First-principles data

With hybrid DFT (HSE06), we obtain for a missing Zn atom (v_Zn) in BeZnSn₂As₄ (I-4) a charge-state transition level (2+/1+) referenced to the VBM of 0.08 eV and a charge-state transition level (2+/1+) under the CBM of 1.07 eV.
Calculations on free holes in Ba₂CaC₆O₆N₆ (R-3) with HSE06 + SOC (remark: The holes are so heavy that they may hop rather than move in bands, which the calculation assumes) yield a Seebeck coefficient α for a doping density of 1e+18/cm³ at 300 K of 761 μV/K, a Seebeck coefficient α for a doping density of 1e+19/cm³ at 300 K of 562 μV/K, a Seebeck coefficient α for a doping density of 1e+20/cm³ at 300 K of 364 μV/K and a Seebeck coefficient α for a doping density of 1e+21/cm³ at 300 K of 163 μV/K.
Calculations on RuOClF (Imm2) with r2SCAN+rVV10 shifted to the HSE06 gap yield a n(589 nm) of 4.59 and a Δn(589 nm) of 7.220.
With r2SCAN+rVV10, we obtain for Ag₂In₂Te₃S (C2) an Ag a-axis RMS displacement at 298 K of 0.190 Å, an rms vibrational amplitude of Ag in the b direction at 298 K of 0.184 Å, a root-mean-square displacement of silver along the c axis at 298 K of 0.200 Å, an In a-axis RMS displacement at 298 K of 0.130 Å, an rms vibrational amplitude of In in the b direction at 298 K of 0.138 Å and a root-mean-square displacement of indium along the c axis at 298 K of 0.139 Å.
With r2SCAN+rVV10, we obtain for CuPtTe₄ (P2/m) a platinum electric field gradient (Vzz) of 6.56 ×10²¹ V/m² and an EFG asymmetry parameter η at the Pt site of 0.01.
Calculations on ScMgAu₂Si₂ (P-6m2) with DFT (r2SCAN) yield a gold electric field gradient (Vzz) of 6.76 ×10²¹ V/m², an EFG asymmetry parameter η at the Au site of 0.00, a modulus of the gold nuclear quadrupole coupling e²Qq/h of 89.4 MHz and a highest NQR transition frequency for Au of 44.7 MHz.
Calculations on LiAlB₁₄ (Imma) (calculated at 600 K) with DFT (r2SCAN) yield a κL along a of 4.2 W m-1 K-1, a κ_lat (b axis) of 2.3 W m-1 K-1 and a lattice thermal conductivity along [001] of 3.6 W m-1 K-1.
With HSE06 + SOC, we obtain for CB electrons in cubic Zn₂Ti₃O₈ a Seebeck coefficient α for a doping density of 1e+21/cm³ at 600 K of -58 μV/K.
Calculations on free holes in Ba₃Mg₂Cu₂Sb₄ (P-3m1) with r2SCAN + SOC (remark: The undoped crystal's own electrons and holes change the coefficient by 10 μV/K or more up to 10¹⁹ per cm³ at 600 K and up to 10¹⁹ at 900 K, and the second set's often at heavier doping and lower temperature too. Those values hang on the gap, and on giving electrons and holes the same relaxation time. r2SCAN usually makes a gap too narrow. HSE06 gives these bands a gap of 0.56 eV) yield a maximum S²σ/τ at 300 K for abs(S) ≥ 100 μV/K of 2.3 ×10¹⁰ W/(m K² s).
Calculations on MnCoPd₆ (P4/mmm) with DFT (r2SCAN) yield a universal anisotropy index A^U of 1.3.
With r2SCAN + SOC, we obtain for ScNiRu₂C (P4/mmm) a mL(Ru) with spins along the a direction of 0.018 μ_B and a mL(C) with spins along the a direction of -0.001 μ_B.
With DFT (r2SCAN), we obtain for V3Co2Pt2 (Cmmm) a D(EF) with spin-orbit interaction of 0.78 per eV per atom and a cohesive energy with SOC of 5.09 eV/atom.
Calculations on Ga₂₉S₁₆Se₅₅ glass with DFT (r2SCAN) yield a static dielectric constant of 10.171.
With r2SCAN + SOC, we obtain for Mn₂CoZnN (P4/mmm) a mL(Mn) with spins along the c direction of 0.010 μ_B, a mL(Mn) with spins along the a direction of 0.012 μ_B and a mL(Co) with spins along the a direction of 0.047 μ_B.
With DFT (r2SCAN), we obtain for SrRuSbO₆ (P312) an rms atomic displacement of strontium per Cartesian direction at 298 K of 0.088 Å, an rms atomic displacement of ruthenium per Cartesian direction at 298 K of 0.067 Å, an rms atomic displacement of antimony per Cartesian direction at 298 K of 0.067 Å and an rms atomic displacement of oxygen per Cartesian direction at 298 K of 0.089 Å.
With r2SCAN + SOC, we obtain for Co3Ni2Pt2 (C2/m) a m_orb(Ni) for M ∥ [1 0 0.09] of 0.042 μ_B, a m_orb(Pt) for M ∥ [1 0 0.09] of 0.086 μ_B and a m_orb(Ni) for M ∥ [0.05 0 1] of 0.035 μ_B.